Calculated properties

## Bi$_{12}$Rh$_{3}$Ti (R-3), double counting: fixed, bands: r2scan, kelvin: 600
r²SCAN+DMFT at 600 K with a fixed double counting results
magnetic-ion share of the DMFT DOS at the gap edge where that share is smaller (0 if gapless or if a wide band sets the gap): 0.00 %

## MnGeO4 (Pmmm)
DFT-r2SCAN results
D$_{calc}$: 5.73 g/cc
energy relative to the most stable decomposition products: 3 meV atom⁻¹
E$_{coh}$: 4.99 eV atom⁻¹

## W$_{2}$InYN$_{6}$ (Pmc2$_{1}$)
r²SCAN+rVV10 results
net magnetic moment μ: 0.00 Bohr magnetons per atom

## Au$_{2}$Co$_{2}$Se$_{5}$ (P2/m)
r²SCAN+rVV10 results
formation enthalpy: -0.19 eV atom⁻¹

## BeNi$_{3}$Si$_{4}$ (R-3m), double counting: fixed, bands: pbesol, kelvin: 600
PBEsol+DMFT at 600 K with a fixed double counting, paramagnetic results
theoretical paramagnetic-phase band gap from dynamical mean-field theory: 0.0 eV
effective mass enhancement from dynamical mean-field theory: 1.09
Sommerfeld coefficient γ per formula unit from DMFT: 3.7 mJ/(mol K²)
largest long-lived local moment of the paramagnet along a single axis from dynamical mean-field theory: 0.04 μB
largest single-axis instantaneous local moment from dynamical mean-field theory: 0.98 μB

## Ba$_{2}$SiTe$_{4}$ (P2$_{1}$/m)
DFT-r2SCAN results
shear modulus: 11 GPa
Young's modulus: 28 GPa

## NiGe$_{2}$O$_{5}$ (P-1)
r²SCAN+U results
largest atom-resolved magnetic moment: 1.69 μB
J$_{s}$: 0.00 T
E(lowest non-FM order) − E(FM): -11 meV per magnetic atom

## AlMnHf (Imma)
DFT-r2SCAN results
D$_{calc}$: 8.65 g/cc
energy relative to the most stable decomposition products: 1 meV atom⁻¹
E$_{coh}$: 4.81 eV atom⁻¹
electronic density of states at the Fermi level N(E$_{F}$): 0.72 per eV per atom